[WC] Ba₂KO₆I in Fm3̄m: calculated lowest direct band-gap energy E_dir = 2.523 eV
[PET-OMAD-S+D3(BJ) (machine-learned potential)] Bi₂Sc₂Sb₂Se₉ in Cm: shear modulus (VRH average) = 23.12 GPa, Hill Young's modulus EH = 58.61 GPa, Poisson's ratio νH in the Hill approximation = 0.267
[DFT-r2SCAN] Pb₂AgCu₃Te₆ in P1, [001] axis strained uniaxially by -1.5%: maximum first-shell Te–neighbour separation r_max = 2.977 Å, avg. transverse strain εT = 0.537 %
[DFT-PBEsol] WAlO4 in Cmmm, +0.75% biaxial strain in the (001) plane: electronic DOS in a window of about ±0.2 eV centered on the Fermi energy = 0.221 states/eV per atom, ΔE vs. the undeformed cell = 1.777 meV/atom, mean in-plane stress (negative in compression) = 3.760 GPa
[LDA (VWN)] anti-ThCr2Si2-type BiGd₂O₂, biaxial ε∥ = +2%, (001) plane: magnetic moment per atom = 2.79 μ_B/atom
[PET-OMat-S (machine-learned potential)] Ta2WN3 in P-6: C44 = 175.2 GPa, Poisson's ratio νH in the Hill approximation = 0.290, polycrystalline P-wave velocity = 6.084 km/s, polycrystalline shear wave velocity = 3.310 km/s, Debye temperature derived from elastic moduli = 489.4 K
[SCAN+rVV10] BiAlMg₂O₆ in R3: average volume per atom = 10.5 A^3/atom
[DFT-r2SCAN] Hf₂NaCl₆ in P3̄1m: density ρ = 4.522 g/cc, nearest-neighbor distance averaged over all atoms = 2.566 Å, lattice constant a = 6.018 Å, lattice parameter c = 6.938 Å, ⟨dNN⟩ (Hf site, 6-fold coordination) = 2.541 Å
[DFT-r2SCAN] Al₂Rh₄MnCr in P4/mmm: bulk modulus B = 204 GPa
[r²SCAN+rVV10] Mn3Ga2Si in Cmmm: magnetic moment per atom = 1.29 μ_B/atom
[vdW-DF-cx] elemental fluorine in I4/m, at a pressure of 8 GPa: average volume per atom = 10.9 A^3/atom
[DFT-HSE06] CdGe4Se5 in I4/mmm: conduction-band effective mass = 0.16 m₀
[WC] AlAg₃La₂ in Fmmm: electronic DOS in a window of about ±0.4 eV centered on the Fermi energy = 0.826 states/eV per atom
[PET-MAD-S 1.6 (machine-learned potential)] Y₆N₅F in C2/m, (001)-plane biaxial strain: +2%, cell clamped out of plane: ΔE vs. the undeformed cell = 12.68 meV/atom, mean in-plane stress (negative in compression) = 6.506 GPa
[MS1] Pb₄Fe in P4/mcc, in the unit cell of FeSn₄: magnetic moment per atom = 0.46 μ_B/atom
[AM05] MnNi5Ga4 in P4/mmm, at 20 GPa: calculated band-gap energy = 0.00 eV
[optB86b-vdW] Pd₂NpGe₂ in I4/mmm (remark: doubtful: it includes the strain energy of another functional's geometry): ΔEf = -0.38 eV per atom
[DFT-r2SCAN] caesium uranyl chloride in C2/m, biaxial ε∥ = +1.5%, (010) plane: maximum first-shell Cs–neighbour separation r_max = 3.887 Å, out-of-plane strain ε⊥ for the (010) orientation = -1.175 %
[LAK] GaB₃NPAs₂ in Cm: harmonic average of the effective mass of holes over crystal directions = 0.283 m₀, median optical excitation energy = 5.882 eV
[MACE-MPA-0 (machine-learned potential)] Lu₂CN₂O₂ in P6₃/mmc: average volume per atom = 13.2 A^3/atom
[DFT-PBEsol] Hg2ZnS2Se in I4mm: calculated band-gap energy = 0.00 eV
[DFT-HSE06] TaSr₂NO₃ in Immm: maximum first-shell Sr–neighbour separation r_max = 2.855 Å
[DFT-r2SCAN] CuCoW₂Nb₄ in R3̄m: magnetic moment per atom = 0.17 μ_B/atom
[WC] NbSrF₆ in Fm3̄m: electronic DOS in a window of about ±0.2 eV centered on the Fermi energy = 1.788 states/eV per atom
[PBEsol+DMFT] CuCo₄Ta₃ in Pmmm: largest persistent d-electron local moment in the paramagnet = 0.489 μB, largest unscreened (instantaneous) d-shell local moment = 1.507 μB, quasiparticle mass enhancement factor m*/mb = 1.380
[DFT-r2SCAN] NiRu₃ in Pmm2, biaxial ε∥ = +1.5%, (001) plane: maximum first-shell Ni–neighbour separation r_max = 2.735 Å, out-of-plane strain ε⊥ for the (001) orientation = -1.114 %
[DFT (LDA)] Al₃ScN₄ in R3m, biaxial ε∥ = -1.5%, (112̄0) plane: conduction-band effective mass = 0.98 m₀
[r²SCAN+D3(BJ)] Al₄GaPAs₄ in Imm2 (remark: doubtful): conduction-band effective mass = 0.33 m₀
[DFT-PBEsol] Zr8Co2N in C2/m, -2.4% uniaxial strain along [010]: average volume per atom = 18.1 A^3/atom
[DFT-r2SCAN] WZnN₂ in P6₃mc, at a pressure of 5 GPa: calculated band-gap energy = 0.00 eV
[TM] Co₃Hf₂Y₂ in R3̄m (remark: doubtful: it includes the strain energy of another functional's geometry): ΔEf = -0.23 eV per atom
[DFT-PBEsol] Co₂Mo₃Fe₉ in Amm2, at a pressure of 5 GPa: magnetic moment per atom = 1.39 μ_B/atom